{"compound": "Ag2MgSnTe4", "space_group": "I-42m", "system": "(101) surface", "method": "r2SCAN+rVV10", "surface energy σ [J/m²]": 0.4}